DFT results

In2O3 (indium(III) oxide) (C2/m), under 15 GPa | HSE06 | computed bandgap: 2.56 eV [expt.: In2O3 (Ia-3) at ambient pressure: band gap 2.61 eV (indirect)]
SrHfPb2O6 (P4mm) | HSE06 | computed bandgap: 1.82 eV
Mg4IrPtAl2 (P-6m2) | HSE06 | computed bandgap: 0.00 eV
TiIrCu4 (F-43m), biaxial ε∥ = +1.2%, (001) plane | HISS | computed bandgap: 0.00 eV